Simulation summary

With r2SCAN on HSE06 geometries, we obtain for the B–vacancy pair (BC–VC) in diamond (carbon) (charge 0, spin 1/2, about Cs symmetry, nucleus: C with 3 C at 1.49 to 1.51 Å, with the most spin, mean of 2 alike) (remark: may be spin-contaminated; in a test radical the isotropic part was over 25% off the all-electron value) an isotropic ¹³C hyperfine coupling constant of 223 MHz and an axial component b of the carbon-13 hyperfine tensor (A∥ = a + 2b) of 55.7 MHz.

Calculations on monoclinic β-Ga2O3 (C2/m) with 2.5% of the Ga atoms replaced by Sn (9.5×10²⁰ cm⁻³) (periodic supercell, dopant charge state q = 0, site next to 6 O, undoped r2SCAN cell parameters, SOC not included) with HSE06 on r2SCAN geometries (remark: not checked against measurements) yield a Fermi energy above the conduction band edge for jellium doping of the pure host to the same electron density of 1.071 eV.

Calculations on a Ge dangling bond (backed by three Ge) near the interface of GeO2 on Ge(001) (1.5 Å into the Ge from interface 2, total charge 0, reaction: Ge-H → bare Ge + H in a nearby bond) with r2SCAN + harmonic transition-state theory (remark: one path at one site in one model; may include a change elsewhere in the stack; more than one step, with one saddle converged; only H's modes are counted, with one too many at the saddle; no tunnelling; not checked against measurements) yield a forward kinetic isotope effect, kH/kD, at 125 °C of 1.2 and a forward kinetic isotope effect, kH/kD, at 400 °C of 1.1.

With optB88-vdW//rev-vdW-DF2, we obtain for the elementary step Ni(CH2CHCH2)* + * → Ni(CH2CCH2)* + H* on NiSi2(111) with Si termination (remark: the same calculation in rev-vdW-DF2 missed its lab check; the barrier may be too low, as DFT didn't follow the whole path) an activation barrier relative to the adsorbed reactant of 1.74 eV.